Computed values

Q: What does r2SCAN+U give for CrV2O5 (space group Cc)?
A: The elastic constant (C11) is 336 GPa, the elastic constant (C12) is 149 GPa, the elastic constant (C13) is 159 GPa, the elastic constant (C22) is 380 GPa, the elastic constant (C23) is 127 GPa and the elastic constant (C33) is 347 GPa.

Q: What does r2SCAN+rVV10 give for Na2AgUSe4 (sodium silver uranium selenide) (space group P2/m)?
A: The largest spin moment within a sphere is 1.60 μB.

Q: What does r2SCAN+rVV10 give for Sr2Ag4BiSb3 (strontium silver bismuth antimonide) (space group P-4m2)?
A: The nearest neighbours (Ag–Sb) is 2.66 Å, the nearest neighbours (Ag–Bi) is 2.91 Å and the nearest neighbours (Sr–Sb) is 3.50 Å.

Q: What does DFT (r2SCAN) give for O8P2SrZr (space group P-1)?
A: The mean electron effective mass is 7.10 m_e.